First-principles data

AuCdI3 (Fddd, no. 70) by DFT (PBE) → calculated lowest direct bandgap 3.21 eV
Ba3TeO6 (Fm-3m, no. 225) by hybrid DFT (HSE06) → calculated lowest direct bandgap 5.35 eV
CaSr2Br6 (Pbcn, no. 60) by r2SCAN+rVV10 → calculated lowest direct bandgap 5.25 eV
K2NiF4-type Cs2CdCl4 (I4/mmm) by hybrid DFT (HSE06) → calculated lowest direct bandgap 4.97 eV
YbSbO4 (P2/c, no. 13) by DFT (r2SCAN) → calculated lowest direct bandgap 0.93 eV
ZnBaLi2As2 (C2/m, no. 12) by DFT (PBE) → calculated lowest direct bandgap 0.69 eV
Cs2AsBrCl4 (Cm) by hybrid DFT (HSE06) → calculated lowest direct bandgap 4.15 eV
MnNaCl3 (P6_322, no. 182) by r2SCAN+U → calculated lowest direct bandgap 4.83 eV